Calculated properties

r²SCAN+rVV10 run on film of tetragonal GeO2(100) on tetragonal MnO2(100) finished: work of separation = 3.19 J m-2, shortest interatomic distance across the interface = 1.90 Å, dipole potential step across the interface = 0.782 eV
r²SCAN+rVV10 run on La2O3(0001) (A-type sesquioxide type) with an Au(111) overlayer finished: separation between the metal and substrate slabs = 2.42 Å
r²SCAN+rVV10 run on film of tetragonal MoO2(001) on δ-NbN(100) finished: work of separation = 2.25 J m-2, shortest interatomic distance across the interface = 1.99 Å, work function of MoO2 minus that of NbN = 1.50 eV
r²SCAN run on tetragonal CuZrGeSi (space group P4/nmm, no. 129), (111) surface finished: work function φ = 4.40 eV
r²SCAN+rVV10 with HSE06 band edges run on tetragonal Ba2SnO4(001) on a tetragonal ZrO2(001) substrate finished: valence band offset Ev(Ba2SnO4) − Ev(ZrO2) = 3.55 eV, conduction band offset Ec(Ba2SnO4) − Ec(ZrO2) = 2.27 eV
r²SCAN+rVV10 with HSE06 band edges run on Cmcm NiB(111) on Pmc21 AlGaN2(110) [wurtzite (10-10)], fit 2 (remark: this method failed a lab check: a barrier's change between two metals on one substrate) finished: n-SBH = 2.07 eV, p-SBH = 2.32 eV
r²SCAN run on orthorhombic ordered TiGe1.5Si0.5 (space group Pmma, no. 51) finished: cell volume per atom = 15.6 A^3/atom
r²SCAN+rVV10 with HSE06 band edges run on cubic Cs2SnCl6(111) on an orthorhombic SrV2O6(100) substrate finished: valence band offset Ev(Cs2SnCl6) − Ev(SrV2O6) = 2.42 eV, conduction band offset Ec(Cs2SnCl6) − Ec(SrV2O6) = 2.13 eV
r²SCAN+rVV10 run on film of cubic InSb(110) on chalcopyrite AgInTe2(110) finished: work of separation = 0.916 J m-2, shortest interatomic distance across the interface = 2.69 Å, dipole potential step across the interface = -0.256 eV
r²SCAN+rVV10 run on R-3c Fe2O3(0001) on P6322 BaAl2O4(10-10), fit 2 finished: work of separation = 2.20 J m-2, shortest interatomic distance across the interface = 1.84 Å, dipole potential step across the interface = -0.368 eV
r²SCAN+rVV10 run on Fm-3m Na2Se(111) on F-43m InAs(110) finished: work of separation = 0.332 J m-2, shortest interatomic distance across the interface = 2.75 Å, dipole potential step across the interface = -1.63 eV
r²SCAN+rVV10 run on P63/mmc AgCoO2(0001) on Fm-3m CaS(100) finished: work of separation = 1.14 J m-2, shortest interatomic distance across the interface = 2.31 Å, dipole potential step across the interface = 2.44 eV
HSE06 + SOC run on Al0.3125Ga0.6875As0.125Sb0.875–InAs heterointerface, pseudomorphic on InAs(001) finished: conduction band offset Ec(InAs) − Ec(Al0.3125Ga0.6875As0.125Sb0.875) = -1.04 eV, valence band offset Ev(Al0.3125Ga0.6875As0.125Sb0.875) − Ev(InAs) = 0.421 eV, calculated band gap of Al0.3125Ga0.6875As0.125Sb0.875 = 0.918 eV, calculated band gap of InAs = 0.300 eV
r²SCAN+rVV10 with HSE06 band edges run on cubic SrO(100) on a hexagonal GaN(10-10) substrate finished: valence band offset Ev(SrO) − Ev(GaN) = -1.24 eV, conduction band offset Ec(SrO) − Ec(GaN) = 0.339 eV
r²SCAN+rVV10 with HSE06 band edges run on orthorhombic SiS2(010) on a monoclinic BiS2(10-1) substrate finished: valence band offset Ev(SiS2) − Ev(BiS2) = -1.19 eV, conduction band offset Ec(SiS2) − Ec(BiS2) = 1.26 eV
r²SCAN+rVV10 with HSE06 band edges run on I4/m Hf5Te4(110) on Pmc21 AlGaN2(100) [wurtzite (11-20)] (remark: this method failed a lab check: a barrier's change between two metals on one substrate) finished: n-SBH = 1.59 eV, p-SBH = 2.80 eV
r²SCAN+rVV10 run on film of body-centered tetragonal In(101) on hexagonal Tm(10-10) finished: work of separation = 2.30 J m-2, shortest interatomic distance across the interface = 3.07 Å, work function of In minus that of Tm = 0.387 eV
r²SCAN+rVV10 run on film of hexagonal NbSe2(0001) on columbite CaNb2O6(100) (remark: this method failed a lab check: work of separation) finished: work of separation = 0.420 J m-2
r²SCAN+rVV10 run on film of cubic SrO(100) on InSe(0001) (P6_3/mmc) finished: work of separation = 0.342 J m-2, shortest interatomic distance across the interface = 3.35 Å, dipole potential step across the interface = -0.553 eV
r²SCAN+rVV10 with HSE06 band edges run on P-3m1 SrZn2P2(10-11) on Pm-3m SrTiO3(100) finished: valence band offset Ev(SrZn2P2) − Ev(SrTiO3) = 3.03 eV, conduction band offset Ec(SrZn2P2) − Ec(SrTiO3) = 1.14 eV
r²SCAN+rVV10 run on film of cubic YMg(111) on hexagonal Ru(10-11), coincidence cell 4 finished: work of separation = 3.72 J m-2, shortest interatomic distance across the interface = 2.54 Å, work function of YMg minus that of Ru = -2.19 eV
r²SCAN+rVV10 run on film of hexagonal Hf5Si3(10-10) on cubic TiC(100) finished: work of separation = 3.53 J m-2, shortest interatomic distance across the interface = 2.18 Å, work function of Hf5Si3 minus that of TiC = -0.749 eV
HSE06 + SOC run on Al0.625Ga0.375As0.3125Sb0.6875/GaSb on In0.875Ga0.125As(001) finished: conduction band offset Ec(GaSb) − Ec(Al0.625Ga0.375As0.3125Sb0.6875) = -0.258 eV, valence band offset Ev(Al0.625Ga0.375As0.3125Sb0.6875) − Ev(GaSb) = -0.455 eV, calculated band gap of Al0.625Ga0.375As0.3125Sb0.6875 = 1.37 eV, calculated band gap of GaSb = 0.656 eV
r²SCAN+rVV10 with HSE06 band edges run on P63/mmc Mg(0001) on P63/mmc Sc2O2S(0001) (remark: this method failed a lab check: a barrier's change between two metals on one substrate) finished: n-SBH = 0.458 eV, p-SBH = 2.79 eV
r²SCAN+rVV10 run on film of fcc Cu(111) on rhombohedral CaCO3(0001) (remark: this method failed a lab check: work of separation) finished: work of separation = 0.586 J m-2
r²SCAN+rVV10 run on film of tetragonal TiAl3(112) on hexagonal AuSn(0001) finished: shortest interatomic distance across the interface = 2.42 Å
HSE06 with r²SCAN's spin-orbit shift run on BiI3/SnS heterobilayer finished: calculated band gap of SnS = 2.13 eV, calculated band gap of BiI3 = 2.16 eV
r²SCAN run on hexagonal AlScCO (space group P6_3mc, no. 186) finished: ε_misfit on GaN(0001) (best match with symmetry retained) = 1.9 %, minimal coincident interface area (MCIA) with GaN(0001) at 2% tolerance = 9 Å², misfit strain for the best simple symmetry-preserving match to GaN(0001) = 1.89 %, ε_misfit on GaN(0001) (best simple lattice match) = 1.9 %
r²SCAN+rVV10 run on film of monoclinic SrGeO3(11-1) on c-BN(100) finished: shortest interatomic distance across the interface = 1.40 Å
r²SCAN+rVV10 run on film of fcc Pd(100) on scheelite-type SrZnF4(001) (remark: this method failed a lab check: work of separation) finished: work of separation = 0.630 J m-2
r²SCAN+rVV10 with HSE06 band edges run on fcc Ag(111) contact to tetragonal Ba3SiO5(112) (remark: this method failed a lab check: a barrier's change between two metals on one substrate) finished: n-SBH = 4.27 eV, p-SBH = 0.670 eV
r²SCAN+rVV10 run on film of cubic CoSi(100) on L12 Ni3Si(100), coincidence cell 2 finished: work of separation = 4.43 J m-2, shortest interatomic distance across the interface = 2.18 Å, work function of CoSi minus that of Ni3Si = -0.327 eV